Simulation summary

Compound & Space group & Case & Theory & N(E) within ~0.2 eV of E_F [states/eV per atom] \\
\hline
hexagonal GeCdSeTe & P-6m2 & on the lattice of GeZnSeTe & LDA & 0.576 \\
tetragonal ThOs2Si2 & I4/mmm & - & PBEsol & 0.531 \\